Within r2SCAN meta-GGA, a neutral Si interstitial in Ta2RuNiSi2 (R3m) (24-atom cell) is found to have a maximum change in position of a host atom of 2.202 Å.
Within r2SCAN meta-GGA, neutral interstitial vanadium in ZnVSrF6 (#149) (27-atom supercell) is found to have a maximum change in position of a host atom of 2.137 Å.